amorphous InGaZnO4 of low density (4.75 g/cm³), metal atom (of those within 4 Å) whose 1s level changes most at an O vacancy (charge +2) by HSE06 on r²SCAN geometries (remark: such values missed their lab check; a learned potential made the glass; some sites include a lasting rearrangement of the glass) -> maximum absolute ⁷¹Ga quadrupolar coupling constant C_Q among 8 sites where that atom is Ga 62.8 MHz, 1σ spread in the absolute ⁷¹Ga quadrupole coupling constant C_Q across 8 sites where the atom is Ga 20.8 MHz
amorphous Ga-Zn-O with Ga:Zn = 2:1, metal with a share of the trapped electrons at interstitial H (charge -1; with two electrons trapped on metals) by LAK on r²SCAN geometries (remark: such values missed their lab check; a learned potential made the glass; most sites include a lasting rearrangement of the glass; most sites are probably less stable than at charge +1) -> ⁷¹Ga nuclear quadrupole coupling constant C_Q (mean absolute value, 7 sites with Ga in that position) 28.4 MHz, lowest absolute value of e²qQ/h (C_Q) for ⁷¹Ga among 7 such sites occupied by gallium 22.6 MHz, maximum absolute ⁷¹Ga quadrupolar coupling constant C_Q among 7 sites where that atom is Ga 35.1 MHz, 1σ spread in the absolute ⁷¹Ga quadrupole coupling constant C_Q across 7 sites where the atom is Ga 4.2 MHz
amorphous 1:3:6 indium-gallium-zinc oxide, nearest metal to an H on metal at an O vacancy holding one H (charge -1; with two electrons trapped on metals) by HSE06 on r²SCAN geometries (remark: such values missed their lab check; a learned potential made the glass; some sites may ionize in a larger cell; most sites are probably less stable than at charge +1) -> ⁷¹Ga nuclear quadrupole coupling constant C_Q (mean absolute value, 6 sites with Ga in that position) 24.2 MHz, lowest absolute value of e²qQ/h (C_Q) for ⁷¹Ga among 6 such sites occupied by gallium 18.3 MHz, maximum absolute ⁷¹Ga quadrupolar coupling constant C_Q among 6 sites where that atom is Ga 28.9 MHz, 1σ spread in the absolute ⁷¹Ga quadrupole coupling constant C_Q across 6 sites where the atom is Ga 4.4 MHz
amorphous Ga-Zn-O with Ga:Zn = 1:2, metal with a share of the trapped electrons at an O vacancy holding one H (charge -1; with two electrons trapped on metals) by HSE06 on r²SCAN geometries (remark: such values missed their lab check; a learned potential made the glass; some sites include a lasting rearrangement of the glass; most sites are probably less stable than at charge +1) -> ⁷¹Ga nuclear quadrupole coupling constant C_Q (mean absolute value, 4 sites with Ga in that position) 26.6 MHz, lowest absolute value of e²qQ/h (C_Q) for ⁷¹Ga among 4 such sites occupied by gallium 20.5 MHz, maximum absolute ⁷¹Ga quadrupolar coupling constant C_Q among 4 sites where that atom is Ga 34.1 MHz, 1σ spread in the absolute ⁷¹Ga quadrupole coupling constant C_Q across 4 sites where the atom is Ga 5.6 MHz